Compound  Symmetry  Method  Result
tetragonal Tl₄KF₅  I4/m  r2SCAN  mean Bader basin volume (K) 17.9 Å³; mean Bader basin volume (Tl) 29.3 Å³; mean Bader basin volume (F) 15.7 Å³
tetragonal GaFe₂AgTe₄  I4̄2m  r2SCAN+rVV10  mean Bader basin volume (Ag) 24.5 Å³; mean Bader basin volume (Fe) 16.5 Å³; mean Bader basin volume (Ga) 18.1 Å³; mean Bader basin volume (Te) 38.6 Å³